Computed values

Rb2Mg2InBr7 in I4/mmm by r2SCAN+rVV10 → magnitude of CQ(Mg) 1.42 MHz, Mg NQR frequency ν_NQR (highest line) 0.425 MHz, electric field gradient (EFG) Vzz at indium nuclei 0.22 ×10²¹ V/m², In quadrupolar asymmetry parameter ηQ 0.00, magnitude of CQ(In) 4.01 MHz, In NQR frequency ν_NQR (highest line) 0.669 MHz